With GFN1-xTB (tight binding), we obtain for monoclinic W₂MoS₅Se (Cm) (+2% [010] uniaxial strain) a hole mass (harmonic mean over directions) of 0.996 m_e.
With GGA-PBEsol, we obtain for tetragonal In₅AlP₆ (P4̄m2) (pressurized to 1.5 GPa) a hole mass (harmonic mean over directions) of 0.179 m_e.
With GGA-PBEsol, we obtain for Lu4ZrO4Se4 (C2/m) a hole mass (harmonic mean over directions) of 0.421 m_e.
With mBJ, we obtain for tetragonal GaNO₄ (I4̄) (remark: doubtful) a hole mass (harmonic mean over directions) of 3.760 m_e.
Calculations on monoclinic YGaAlN₃ (Cm) (+3% [100] uniaxial strain) with GGA-PBEsol (remark: doubtful) yield a hole mass (harmonic mean over directions) of 1.327 m_e.
Calculations on monoclinic TaNbO₅ (P2₁/m) (applied [010]–[100] shear of +1.12%) with GGA-PBE yield a hole mass (harmonic mean over directions) of 2.485 m_e, an energy relative to the unstrained cell of 0.307 meV/atom and a shear stress of 0.617 GPa.
Calculations on monoclinic In₂Ga₃AlN₆ (Cm) (biaxially strained by +3% in the (001) plane) with revTPSS yield a hole mass (harmonic mean over directions) of 0.347 m_e.
With GGA-PBEsol, we obtain for ZrSi2N4 (R3m) (remark: doubtful) a hole mass (harmonic mean over directions) of 0.930 m_e.
Calculations on MgGeN2 (P3m1) with WC (remark: doubtful: the gap is so narrow that the bands may be inverted) yield a hole mass (harmonic mean over directions) of 0.396 m_e.
Calculations on monoclinic K₆Si₂O₇ (P2₁/c) (under uniaxial strain of +2.4% in the [010] direction, other dimensions fixed) with DFT-LDA (remark: doubtful) yield a hole mass (harmonic mean over directions) of 8.297 m_e.
With revPBE, we obtain for cubic BaTiO₃ (-2% [001] uniaxial strain) (remark: doubtful) a hole mass (harmonic mean over directions) of 1.114 m_e.
Calculations on 8H-SiC (biaxially strained by -1.5% in the (0001) plane) with PBE+D3(BJ) yield a hole mass (harmonic mean over directions) of 0.745 m_e. Measurements on unstrained SiC (α, hexagonal, P63mc) find a hole mass of 1 m_e.
Calculations on rhombohedral CuBiF₄ (R3̄m) (pressurized to 7.5 GPa) with r²SCAN (remark: doubtful) yield a hole mass (harmonic mean over directions) of 5.724 m_e.
With GGA-PBEsol, we obtain for Ga3AlO6 (Cm) a hole mass (harmonic mean over directions) of 3.382 m_e.
Calculations on orthorhombic ordered SnS₁.₅Se₀.₅ (Ima2) (biaxially strained by -1% in the (001) plane) with PBE+D3 (remark: doubtful) yield a hole mass (harmonic mean over directions) of 0.759 m_e.
With RPBE, we obtain for tetragonal ordered Ba₀.₅Sr₀.₅TiO₃ (P4/mmm) (+1.2% [100] uniaxial strain) (remark: doubtful) a hole mass (harmonic mean over directions) of 1.230 m_e.
With GGA-PBE, we obtain for ScBiMn2O6 (R3) (remark: doubtful) a hole mass (harmonic mean over directions) of 2.995 m_e and a largest spin moment on one atom of 4.223 μB.
With GGA-PBE, we obtain for cubic SrZrO₃ (Pm3̄m) (remark: doubtful) a hole mass (harmonic mean over directions) of 1.311 m_e.
Calculations on Ruddlesden-Popper Sr₂ZrO₄ (I4/mmm) (biaxially strained by +2.4% in the (001) plane) with r²SCAN yield a hole mass (harmonic mean over directions) of 1.559 m_e, an energy relative to the unstrained cell of 13.13 meV/atom and a mean in-plane stress, positive in tension of 5.572 GPa.
With AM05, we obtain for monoclinic ZrGeSi₂O₈ (C2/m) (pressurized to 2 GPa) a hole mass (harmonic mean over directions) of 1.490 m_e.
Calculations on cubic K₂TaAsO₆ (Fm3̄m) with GGA-PBE (remark: doubtful) yield a hole mass (harmonic mean over directions) of 1.396 m_e.
Calculations on wittichenite (Cu₃BiS₃) with r²SCAN yield a hole mass (harmonic mean over directions) of 0.772 m_e.
Calculations on B12GeC2 (Cm) (+2.4% uniaxial strain along [001]) with GLLB-SC (remark: doubtful) yield a hole mass (harmonic mean over directions) of 0.793 m_e.
With GGA-PBEsol, we obtain for rhombohedral Mg₂LaTaO₆ (R3̄) (biaxially strained by -2% in the (0001) plane) (remark: doubtful) a hole mass (harmonic mean over directions) of 1.596 m_e.